{"formula": "melt-quenched amorphous InGaZnO₄ (quench rate 270 K/ps)", "case": "O atom (bonded to 1 Ga and 3 Zn at 1.87 to 2.43 Å), defect-free quenched configuration #6", "xc": "r²SCAN with semicore states", "remark": "such values missed their lab check; a learned potential made the glass", "¹⁷O NMR quadrupolar coupling parameter C_Q [MHz]": -3.47}